DFT results

[PET-MAD-S 1.6 (machine-learned potential)] NbMo₂WIr₈Al₄ (space group No. 139): bulk modulus = 219 GPa
[EAM (force field)] Ti7PtAg4 (space group C2/m) (remark: doubtful: it relaxed to a cell whose proportions differ from the given one's by over 8%): bulk modulus = 109 GPa
[SevenNet-l3i5 (machine-learned potential)] Ga2Al6N7P (space group P3m1): bulk modulus = 158 GPa
[PBEsol] In3BP4 (space group Pmm2): bulk modulus = 77 GPa
[PBEsol] La-Au-In compound LaAuIn₃ (space group No. 42): bulk modulus = 74 GPa
[MACE-MPA-0 (machine-learned potential)] Cu₂ZnGa₂Se₅ (copper zinc gallium selenide) (space group No. 8): bulk modulus = 58 GPa
[MACE-MPA-0 (machine-learned potential)] cubic BaZrO₃: bulk modulus = 150 GPa
[PBEsol] Sr-Ag-Au-Bi compound Sr₂AgAuBi₂ (space group No. 115): bulk modulus = 48 GPa
[r2SCAN] NaLiMnI₄ (sodium lithium manganese iodide) (space group No. 82): bulk modulus = 7 GPa
[PBEsol] InGaNb2O8 (space group P2): bulk modulus = 189 GPa
[MACE-MPA-0 (machine-learned potential)] Ca₂WO₅ (calcium tungsten oxide) (space group No. 5): bulk modulus = 80 GPa
[PBEsol] Sr2CaPbS4 (space group P2/m): bulk modulus = 57 GPa
[PBEsol] Ta-W-Ru compound Ta₃W₂Ru (space group No. 123): bulk modulus = 269 GPa
[PET-MAD-S 1.6 (machine-learned potential)] Ru₆Al₄SiGe (space group No. 12): bulk modulus = 209 GPa
[r2SCAN+D3(BJ)] AgNCO (space group No. 11): bulk modulus = 25 GPa
[EAM (force field)] Ag-Cu compound Ag₂Cu₃ (space group No. 139): bulk modulus = 119 GPa